Computed values

Within DFT (PBEsol), the magnesium hafnium fluoride MgHfF6 in R-3 (at the lattice parameters of MgTiF6) (remark: without LO-TO splitting) is found to have a highest zone-center phonon of 654 cm⁻¹.
ZnIn4Sb4S in R3m was studied in DFT (PBEsol) (remark: without LO-TO splitting), where its highest zone-center phonon equals 291 cm⁻¹.